DFT results

compound, space group, method, remark, result
MnHfN2, I41/amd, r2SCAN + SOC, -, orbital contribution to the Mn magnetic moment with spins oriented along the c axis 0.002 μB; orbital contribution to the Hf magnetic moment with spins oriented along the c axis -0.010 μB; orbital contribution to the N magnetic moment with spins oriented along the c axis 0.002 μB; m_orb(Mn) for M ∥ a 0.004 μB; m_orb(Hf) for M ∥ a -0.004 μB; m_orb(N) for M ∥ a 0.000 μB
monolayer BiOBr on a Ti (0001) electrode, -, r2SCAN+rVV10 with HSE06 band edges, "the sheet didn't stay whole; this method failed a lab check: a barrier's change between two contacts, against spectra", electron barrier height 0.093 eV
Pd9AuSn2, P4/mmm, r2SCAN, -, main component Vzz of the EFG tensor at Au 2.62 ×10²¹ V/m²; Au-site field-gradient asymmetry parameter 0.00; unsigned quadrupole coupling constant (QCC) of Au 34.6 MHz; max. NQR freq. (Au) 17.3 MHz
Zr3CoIr, C2/m, r2SCAN + SOC, -, magnetocrystalline anisotropy constant 0.013 MJ/m³; E_MCA 0.0078 meV per magnetic atom